First-principles data

M-TaYO₄, Mg-for-Y substitution (Mg_Y), 1/4 substitution | LDA | net spin magnetic moment per cell 0.923 μ_B | max. atomic spin moment ms 0.110 μ_B
wurtzite AlP (space group P63mc), Si substituting for P, 1 in 18 | PW91 (remark: doubtful: the moment doesn't fit the electron count, so bands are partly filled on this k-mesh) | net spin magnetic moment per cell 0.500 μ_B | max. atomic spin moment ms 0.072 μ_B
SiC (space group P3m1), N substituting for C (site 1 of 5), 1 in 20 | HSE06 (remark: doubtful) | net spin magnetic moment per cell 0.500 μ_B | max. atomic spin moment ms 0.007 μ_B
BiSbSe₃, neutral missing Bi atom (v_Bi) in a sheet, supercell size: 20 atoms | PBE (remark: doubtful: the moment doesn't fit the electron count, so bands are partly filled on this k-mesh) | net spin magnetic moment per cell 0.777 μ_B | max. atomic spin moment ms 0.101 μ_B